{"compound": "MoPt4", "space_group": "I4/m, no. 87", "system": "+0.5% biaxial strain in the (001) plane", "method": "HSE", "min. optical phonon freq. at Γ (imag. as negative) [cm-1]": 112.9}
{"compound": "Na2Al2Po3Te", "space_group": "Fmm2", "method": "MS1", "cell volume per atom [Å3/atom]": 31}
{"compound": "SrZn2O3", "space_group": "Immm, no. 71", "method": "MS1", "CBM effective mass [m_e]": 0.28}
{"compound": "Ca3CuAl3Si2", "space_group": "P-62m, no. 189", "method": "GGA-PBEsol", "electronic density of states near the Fermi level (within about 0.2 eV) [states/eV per atom]": 0.261, "G_VRH [GPa]": 56.30, "VRH Young's modulus [GPa]": 132.6, "elastic stiffness coefficient c11 [GPa]": 131.6, "elastic stiffness coefficient c12 [GPa]": 35.89, "elastic stiffness coefficient c13 [GPa]": 35.44}
{"compound": "ordered Cs0.5Rb1.5N3I", "space_group": "P4, no. 75", "method": "GGA-PBEsol", "relative permittivity εr (electronic contribution, averaged over directions)": 2.997, "n∞ (orientational average)": 1.731, "birefringence n∥ − n⊥ relative to the optic axis": -0.131}
{"compound": "LiRuCl6", "space_group": "P-1", "method": "GGA-PBEsol", "cell volume per atom [Å3/atom]": 21}
{"compound": "WV2", "space_group": "Fd-3m, no. 227", "method": "SevenNet-l3i5 (machine-learned potential)", "B0 [GPa]": 215}
{"compound": "Zr3VCo2", "space_group": "Fmm2, no. 42", "method": "GGA-PBEsol", "cell volume per atom [Å3/atom]": 16}
{"compound": "Hf4AuC2S", "space_group": "P-6m2", "method": "MACE-MPA-0 (machine-learned potential)", "cell volume per atom [Å3/atom]": 16}
{"compound": "Ba2PbSnSe3S", "space_group": "Pm, no. 6", "method": "optB88-vdW", "min. optical phonon freq. at Γ (imag. as negative) [cm-1]": 33.46}
{"compound": "K2CdSiTe4", "space_group": "I-42m", "method": "HSE", "cell parameter a [Å]": 8.669, "lattice parameter c [Å]": 7.242, "theoretical density [g/cm3]": 4.448, "average nearest-neighbor distance [Å]": 2.844}
{"compound": "Zn3WN4", "space_group": "I-42m, no. 121", "system": "-3% biaxial strain in the (100) plane", "method": "HSEsol", "calculated smallest direct gap [eV]": 3.343}
{"compound": "ordered In0.6Al0.4P0.6As0.4", "space_group": "R3m, no. 160", "system": "at 1.5 GPa", "method": "r²SCAN", "min. optical phonon freq. at Γ (imag. as negative) [cm-1]": 37.93}
{"compound": "CdZn2O3", "space_group": "Cmc2_1, no. 36", "method": "GGA-PBEsol", "calculated smallest direct gap [eV]": 0.187}
{"compound": "Ba2RuInO6", "space_group": "Fm-3m, no. 225", "system": "+1% biaxial strain in the (111) plane", "method": "GGA-PBEsol", "remark": "not the ground state", "maximum local spin moment [μB]": 1.622, "strain energy per atom [meV per atom]": 2.276, "average in-plane normal stress (+ tensile, − compressive) [GPa]": 2.644}
{"compound": "CaAg4Sb2", "space_group": "R-3m, no. 166", "method": "PET-OMAD-S (machine-learned potential)", "elastic stiffness coefficient c44 [GPa]": 13.09, "Poisson's ratio (Voigt–Reuss–Hill average)": 0.377, "longitudinal acoustic velocity (polycrystalline average) [km/s]": 3.230, "transverse elastic wave velocity in the polycrystal [km/s]": 1.437, "elastic-constant Debye temperature TD [K]": 174.2}
{"compound": "In3AsSb2", "space_group": "I-4m2, no. 119", "method": "GGA-PBEsol", "E_form [eV per atom]": -0.1}
{"compound": "MgCu2SiS4", "space_group": "I-42m", "method": "GGA-PBEsol", "orientationally averaged effective hole mass (harmonic average) [m_e]": 0.615, "G_VRH [GPa]": 30.14, "VRH Young's modulus [GPa]": 80.77, "elastic stiffness coefficient c11 [GPa]": 113.7, "elastic stiffness coefficient c12 [GPa]": 76.87}
{"compound": "ordered Cd0.25Zn0.75O", "space_group": "P-4m2, no. 115", "method": "r²SCAN", "remark": "doubtful", "relative permittivity εr (electronic contribution, averaged over directions)": 5.336, "n∞ (orientational average)": 2.310}
{"compound": "AgAuSn2", "space_group": "P4/mmm, no. 123", "system": "on the lattice of AgInSn2", "method": "r²SCAN+rVV10+SOC", "electronic density of states near the Fermi level (within about 0.2 eV) [states/eV per atom]": 0.426}
{"compound": "Al3B2As5", "space_group": "Imm2", "method": "r²SCAN+rVV10", "E_form [eV per atom]": -0.2}
{"compound": "ordered Ga0.75Al0.25P0.5Sb0.5", "space_group": "R3m, no. 160", "method": "PET-OMAD-S (machine-learned potential)", "min. optical phonon freq. at Γ (imag. as negative) [cm-1]": 37.86}
{"compound": "ordered Sc2CS0.5Se0.5", "space_group": "P-6m2, no. 187", "method": "GGA-PBEsol", "cell volume per atom [Å3/atom]": 15}
{"compound": "TlMgInCl6", "space_group": "P312, no. 149", "method": "HSE", "min. optical phonon freq. at Γ (imag. as negative) [cm-1]": 35.77}